Computed values

LaAgOSe [P4/nmm] by r2SCAN shifted to the HSE06 gap -> theoretical excess of the optical onset over the energy gap 0.05 eV, E_onset (direct absorption, α = 10/μm) 3.23 eV, α_dir(589 nm) 0.00 per μm, η_max of an ideal 0.5 μm thick solar cell (direct transitions only) 17.0 %
Dy2NdCs3Te6 [C2/m] by r2SCAN+rVV10 shifted to the HSE06 gap (remark: 4f levels left out) -> theoretical excess of the optical onset over the energy gap 0.84 eV, E_onset (direct absorption, α = 10/μm) 2.81 eV, α_dir(589 nm) 0.00 per μm, η_max of an ideal 0.5 μm thick solar cell (direct transitions only) 5.7 %
indium(III) telluride (In2Te3) [Cc] by r2SCAN+rVV10 shifted to the HSE06 gap -> theoretical excess of the optical onset over the energy gap 0.21 eV, E_onset (direct absorption, α = 10/μm) 2.12 eV, α_dir(589 nm) 9.1 per μm, η_max of an ideal 0.5 μm thick solar cell (direct transitions only) 27.5 %
Tm2SiI2 [R-3m] by r2SCAN+rVV10 shifted to the HSE06 gap (remark: 4f levels left out) -> theoretical excess of the optical onset over the energy gap 0.51 eV, E_onset (direct absorption, α = 10/μm) 0.94 eV, α_dir(589 nm) 37 per μm, η_max of an ideal 0.5 μm thick solar cell (direct transitions only) 7.3 %